Calculated properties

P transport along the Σ7 symmetric tilt grain boundary of fcc Rh (boundary plane (321), tilt axis [-111])
functional: RPBE
remark: the same calculation in r2SCAN missed its lab check
sum of migration energy along [-111] and any defect formation energy: 1.61 eV
sum of migration energy along [1-45] and any defect formation energy: 1.84 eV
minimum activation energy over directions, referenced to bulk diffusion: -0.28 eV
segregation-corrected activation energy difference, Qgb + E_seg − Q_bulk (easiest direction): -1.94 eV